Pb3CdTe4 (Cmmm, #65) by GFN1-xTB (tight binding) => volume per atom 29.8 A^3/atom
Ba2HfSe4 (I4/mmm), +1.5% biaxial strain in the (001) plane by DFT (r2SCAN) => volume per atom 31.9 A^3/atom
Ti2Se (P63/mmc, #194), cell parameters taken from Ti2Te by PET-OMAD-S (machine-learned potential) (remark: without LO-TO splitting) => top zone-centre optical mode 251 cm-1
AlB2P3 (P3m1, #156) by HISS => volume per atom 14.2 A^3/atom
Au2Sn (P4/nmm, #129) by hybrid DFT (HSE06) => calculated band-gap energy 0.00 eV
zinc silicate phase III by r²SCAN+D3(BJ)-ATM => average high-frequency dielectric constant 2.998, static refractive index n(0) averaged over directions 1.731 [measured: Zn2SiO4 (willemite, R-3): refractive index = 1.69 (at 589 nm)]
Cd3ZnTe4 (Pmm2, #25) by DFT (PBEsol) => incompressibility 43 GPa
aluminum monoxycarbide (R-3m, #166), +3% biaxial (11-20) strain at constant perpendicular cell length by DFT (PBEsol) (remark: without LO-TO splitting) => top zone-centre optical mode 699 cm-1
half-Heusler TiCoSb (F-43m), +1.6% biaxial strain in the (001) plane by PET-OMAD-S (machine-learned potential) => volume per atom 16.8 A^3/atom
AsSCl (P3m1) by rVV10 => calculated band-gap energy 1.34 eV
TaMoSi4C6 (P3m1, #156) by DFT (r2SCAN) => volume per atom 11.4 A^3/atom
KLaTi2O6 (P4/mmm, #123) by mBEEF => volume per atom 12.0 A^3/atom
TaReS2Se2 (P3m1, #156) by optB88-vdW => electronic density of states near the Fermi level (within about 0.2 eV) 0.768 states/eV per atom, arithmetic mean of the Voigt and Reuss shear moduli 21.81 GPa, Young's modulus E in the Hill approximation 57.25 GPa, elastic tensor component C11 139.6 GPa, elastic tensor component C12 82.27 GPa, elastic tensor component C13 6.94 GPa
Pt3TeS5 (Cm), -1.5% uniaxial strain along [010] by r²SCAN+D3(BJ) (remark: without LO-TO splitting) => top zone-centre optical mode 362 cm-1
MgLuPt2Al2 (P-3m1, #164) by MACE-MPA-0 (machine-learned potential) => arithmetic mean of the Voigt and Reuss shear moduli 40.47 GPa, Young's modulus E in the Hill approximation 107.1 GPa, elastic tensor component C11 199.6 GPa, elastic tensor component C12 102.3 GPa, elastic tensor component C13 57.53 GPa, elastic tensor component C33 120.9 GPa
Nb5VSn2 (P-4m2) by hybrid DFT (HSE06) (remark: doubtful: it includes the strain energy of another functional's geometry) => ΔEf -0.22 eV/atom